DFT results

| Crystal | System | Method | Remark | 0 K thermochemical limit for the reaction [eV] |
|---|---|---|---|---|
| the gas-phase ion-pair formation e⁻ + CBr2 → CBr⁺ + Br⁻ + e⁻ | - | B2GP-PLYP-D3(BJ)//ωB97X-D3(BJ) | not checked against measurements | 8.11 |
| gas-phase reaction e + ScCl2(SH) → SH⁺ + ScCl2 + 2e | - | r2SCAN-D4//ωB97X-D3(BJ) | not checked against measurements | 14.40 |
| gas-phase dissociative ionization e⁻ + TiCpH → TiCp⁺ + H + 2 e⁻ | - | B2GP-PLYP-D3(BJ)//ωB97X-D3(BJ) | not checked against measurements | 8.63 |
| reaction YOBr(g) + e⁻ → YO⁺(g) + Br⁻(g) + e⁻ | - | CCSD(T)//ωB97X-D3(BJ) | not checked against measurements | 6.89 |
| F atom elimination from SiHFBrI upon gas-phase electron capture to leave the SiHBrI⁻ anion | - | CCSD(T)//ωB97X-D3(BJ) | not checked against measurements | 3.74 |
| H atom elimination from CH2(SiH3)2 upon gas-phase electron capture to leave the SiH3CHSiH3⁻ anion | parent molecule: 1,3-disilapropane | ωB97M-V//ωB97X-D3(BJ) | not checked against measurements | 2.35 |
| e + SnF3I → I + SnF3+ + 2e (dissociative ionization, gas phase) | - | ωB97M-V//ωB97X-D3(BJ) | not checked against measurements | 12.53 |
| gas-phase dissociative ionization e⁻ + iPrCp → C8H10⁺ (SMILES CC(C)C1=CC=C[C]1) (rearranged) + H + 2 e⁻ | parent molecule: isopropylcyclopentadienyl radical | B2GP-PLYP-D3(BJ)//ωB97X-D3(BJ) | not checked against measurements | 11.95 |
| gas-phase dissociative ionization e⁻ + MoO2Cl(OiPr) → MoOCl(OiPr) + O⁺ + 2 e⁻ | - | PBE0-D3(BJ)//ωB97X-D3(BJ) | not checked against measurements | 19.97 |
| the gas-phase dissociative ionization e⁻ + AlCl2(NH2) → AlCl(NH2)⁺ + Cl + 2 e⁻ | - | CCSD(T)//ωB97X-D3(BJ) | not checked against measurements | 12.40 |
| the gas-phase dissociative ionization e⁻ + MoSF4 → MoF4⁺ + S + 2 e⁻ | - | ωB97M-V//ωB97X-D3(BJ) | not checked against measurements; unsure, as CCSD(T) disagrees | 12.99 |
| gas-phase dissociative electron attachment e⁻ + SiH3(iPr) → SiH2(iPr)⁻ + H | - | ωB97M-V//ωB97X-D3(BJ) | not checked against measurements | 2.64 |
| gas-phase dissociative ionization e⁻ + GaMeCl2 → GaCl2 + CH3⁺ + 2 e⁻ | - | r2SCAN-D4//ωB97X-D3(BJ) | not checked against measurements | 13.12 |
| gas-phase dissociative electron attachment e⁻ + GaMeBr2 → GaBr2 + CH3⁻ | - | ωB97M-V//ωB97X-D3(BJ) | not checked against measurements | 3.05 |
| gas-phase negative ion formation via e⁻ + GeH2Br2 → GeH2Br + Br⁻ | - | PBE0-D3(BJ)//ωB97X-D3(BJ) | not checked against measurements | 0.16 |
| gas-phase ion-pair formation e⁻ + SnCl4(OMe2) → SnCl4⁻ + Me2O⁺ + e⁻ | - | PBE0-D3(BJ)//ωB97X-D3(BJ) | not checked against measurements | 7.42 |
| the gas-phase ion-pair formation e⁻ + nPrCOOH → CH2C(O)OH⁻ + C2H5⁺ + e⁻ | parent molecule: butyric acid | r2SCAN-D4//ωB97X-D3(BJ) | not checked against measurements | 9.90 |
| gas-phase dissociative electron attachment e⁻ + ZrCl3(NHMe) → ZrCl3⁻ + NHMe | - | r2SCAN-D4//ωB97X-D3(BJ) | not checked against measurements; a ground state's spin is unsure | 2.59 |
| gas-phase EI fragmentation pathway WSF3 + e⁻ → WSF2 + F⁺ + 2e⁻ | - | r2SCAN-D4//ωB97X-D3(BJ) | not checked against measurements | 22.67 |
| gas-phase reaction e + HfO(OH)2 → OH⁺ + HfO(OH) + 2e | - | r2SCAN-D4//ωB97X-D3(BJ) | not checked against measurements | 18.02 |
| gas-phase ion-pair formation e⁻ + Mo(cod)(CO)3 → Mo(cod)(CO)2⁻ + CO⁺ + e⁻ | cod: 1,5-cyclooctadiene | PBE0-D3(BJ)//ωB97X-D3(BJ) | not checked against measurements | 14.91 |
| dissociative electron attachment to gas-phase CF3CH2I giving CH2ICF2⁻ (a weakly bound complex of fragments) + F | parent molecule: 1,1,1-trifluoro-2-iodoethane | CCSD(T)//ωB97X-D3(BJ) | not checked against measurements | 1.67 |
| gas-phase negative ion formation via e⁻ + RuCl3Br → RuCl2Br + Cl⁻ | - | PBE0-D3(BJ)//ωB97X-D3(BJ) | not checked against measurements; a ground state's spin is unsure | -1.09 |
| the gas-phase dissociative electron attachment e⁻ + MoF2Cl4 → MoF2Cl3⁻ + Cl | - | B2GP-PLYP-D3(BJ)//ωB97X-D3(BJ) | not checked against measurements | -2.12 |
| the gas-phase dissociative ionization e⁻ + WCl5(NCO) → WCl5 + NCO⁺ + 2 e⁻ | - | PBE0-D3(BJ)//ωB97X-D3(BJ) | not checked against measurements | 14.42 |
| e + HOBr → Br + OH+ + 2e (dissociative ionization, gas phase) | - | r2SCAN-D4//ωB97X-D3(BJ) | not checked against measurements | 15.04 |
| gas-phase dissociative ionization e⁻ + BH(NHMe)2 → BH(NHMe) + NHMe⁺ (rearranged) + 2 e⁻ | - | r2SCAN-D4//ωB97X-D3(BJ) | not checked against measurements | 11.08 |
| gas-phase dissociative electron attachment e⁻ + ZrCl2(OMe) → ZrCl(OMe)⁻ + Cl | - | CCSD(T)//ωB97X-D3(BJ) | not checked against measurements | 4.23 |
| production of OH⁻ plus SeO by dissociative attachment of a free electron to vapor-phase SeO(OH) | - | B2GP-PLYP-D3(BJ)//ωB97X-D3(BJ) | not checked against measurements | 0.75 |
| gas-phase dissociative electron attachment e⁻ + PtMe → Pt + CH3⁻ | - | CCSD(T)//ωB97X-D3(BJ) | not checked against measurements; a ground state's spin is unsure | 2.92 |
| gas-phase EI fragmentation pathway NbF4 + e⁻ → NbF3 + F⁺ + 2e⁻ | - | r2SCAN-D4//ωB97X-D3(BJ) | not checked against measurements; a ground state's spin is unsure | 23.35 |
| the gas-phase dissociative ionization e⁻ + Si2H5Cl → Si2H5⁺ + Cl + 2 e⁻ | parent molecule: chlorodisilane | B2GP-PLYP-D3(BJ)//ωB97X-D3(BJ) | not checked against measurements | 12.01 |